Simulation summary

DFT (r2SCAN) predicts that SrCuF5 in C2/c has a total magnetic moment per atom of 0.0 μB per atom.
DFT (PBE) predicts that NbGa₄ in #129 has a total magnetic moment per atom of 0.0 μB per atom.
DFT (r2SCAN) gives SrPtZn2 in Cmcm a total magnetic moment per atom of 0.0 μB per atom.
DFT (PBE) predicts that CrOsB₈ in #18 has a total magnetic moment per atom of 0.0 μB per atom.
r2SCAN+D4 gives HfONH in #113 a total magnetic moment per atom of 0.0 μB per atom.
r2SCAN+rVV10 predicts that NpOF2 in P63/mmc has a total magnetic moment per atom of 0.0 μB per atom.
DFT (PBE) predicts that K2Cu2TiSe4 in P42/mcm has a total magnetic moment per atom of 0.0 μB per atom.
DFT (r2SCAN) gives Pa2Mo2O11 in Cmm2 a total magnetic moment per atom of 0.0 μB per atom.
DFT (r2SCAN) predicts that KCr₅Te₄Se₄ in #12 has a total magnetic moment per atom of 0.0 μB per atom.
DFT (r2SCAN) predicts that SrAuSb in #194 has a total magnetic moment per atom of 0.0 μB per atom.
DFT (r2SCAN) gives V₃AsSe₃ in #176 a total magnetic moment per atom of 0.0 μB per atom.
DFT (r2SCAN) predicts that ordered Hf₀.₅Zr₀.₅O₂ in #6 has a total magnetic moment per atom of 0.0 μB per atom.
DFT (PBEsol) gives CsPd2Hg3 in P6/mmm a total magnetic moment per atom of 0.0 μB per atom.
DFT (r2SCAN) predicts that Li₂AlF₅ in #2 has a total magnetic moment per atom of 0.0 μB per atom.
DFT (r2SCAN) gives cubic BaCoO₃ a total magnetic moment per atom of 0.7 μB per atom.
DFT (r2SCAN) predicts that KBaF₃ in #221 has a total magnetic moment per atom of 0.0 μB per atom.
DFT (r2SCAN) gives Eu₂(SO₄)F₂ in #5 (remark: the magnetic order is undecided) a total magnetic moment per atom of 1.6 μB per atom.
r2SCAN+rVV10 predicts that Th₃Bi₂ in #139 has a total magnetic moment per atom of 0.0 μB per atom.
r2SCAN+rVV10 gives Gd₄Bi₃ in #220 a total magnetic moment per atom of 4.4 μB per atom.
DFT (r2SCAN) predicts that BaSn₂ in #194 has a total magnetic moment per atom of 0.0 μB per atom.
r2SCAN+rVV10 predicts that KPbF₃ in #161 has a total magnetic moment per atom of 0.0 μB per atom.
DFT (r2SCAN) predicts that LaNi₃CuZn in #187 has a total magnetic moment per atom of 0.0 μB per atom.
r2SCAN+rVV10 predicts that Na₂CuAuO₄ in #13 has a total magnetic moment per atom of 0.0 μB per atom.
DFT (r2SCAN) predicts that ZnIr₂S₄ in #227 has a total magnetic moment per atom of 0.0 μB per atom.